DFT results

Formula & Space group & Functional & Result & expt. \\
\hline
K5CmO5 & C2/m & r2SCAN & ΔE to next VB (same spin) 0.29 eV & - \\
BClHo$_{4}$O$_{7}$ & #14 & r2SCAN & electron effective mass m* 4.90 mₑ & - \\
Bi$_{2}$La$_{4}$SeSn & #10 & r2SCAN+rVV10 & orbital-resolved DOS at E$_{F}$ for Se 4p (eV⁻¹ per Se atom) 0.011 & - \\
Al$_{3}$Mo & #12 & r2SCAN & elastic constant C$_{46}$ -14.5 GPa & - \\
LaRh$_{3}$ & #194 & HSE06 & calculated bandgap energy 0.0 eV & band gap = 0 eV (CeNi3 type, a metal, no gap) \\
Nb$_{2}$NiO$_{6}$ & #12 & r2SCAN+U & B$_{0}$ 186 GPa & - \\
Cr4Mn5Al & P4/mmm & r2SCAN & ħω_p 3.94 eV; v$_{F}$,rms 3.70 ×10⁵ m/s; electrical resistivity times electron MFP 13.3 ×10⁻¹⁶ Ω m²; min. plasma freq. 2.59 eV; largest intraband plasma frequency 4.46 eV; figure of merit ρλ along the optimal transport axis 10.5 ×10⁻¹⁶ Ω m² & - \\
Au$_{2}$Ga$_{2}$Mg$_{2}$Sr & #166 & r2SCAN & avg. Bader vol. (Sr) 20.5 Å³; avg. Bader vol. (Mg) 6.8 Å³; avg. Bader vol. (Au) 36.4 Å³; avg. Bader vol. (Ga) 23.2 Å³ & - \\
O$_{13}$Sr$_{5}$Ti$_{5}$ & #2 & HSE06 & calculated bandgap energy 0.7 eV & - \\
orthorhombic ClO$_{4}$Rb & - & r2SCAN & nearest-neighbour bond length d(Cl–O) 1.44 Å; nearest-neighbour bond length d(Rb–O) 2.98 Å & - \\
Co$_{2}$Ni$_{7}$ & #162 & r2SCAN & magnetic moment per atom 1.0 μB/atom & - \\
CsCoTiSe3 & P21/m & r2SCAN+rVV10 & electron effective mass m* 1.20 mₑ & - \\
CCa$_{2}$Ir & #123 & r2SCAN & calcium electric field gradient (V$_{zz}$) -7.47 ×10²¹ V/m²; quadrupole asymmetry parameter for calcium 0.67; magnitude of C$_{Q}$(Ca) 7.37 MHz; highest-frequency Ca NQR line 1.50 MHz; carbon electric field gradient (V$_{zz}$) -5.45 ×10²¹ V/m²; quadrupole asymmetry parameter for carbon 0.00 & - \\
CeZnSbO & P4/nmm & r2SCAN & DOS at the Fermi level (SOC included) 0.04 per eV per atom & - \\
I$_{4}$MgSr & #10 & HSE06 & calculated bandgap energy 4.0 eV & - \\
C$_{5}$H$_{8}$N$_{4}$O & #14 & r2SCAN+rVV10 & E above hull 177 meV atom⁻¹; cohesive energy (E$_{coh}$) 4.60 eV per atom; mass density 1.40 g cm⁻³ & - \\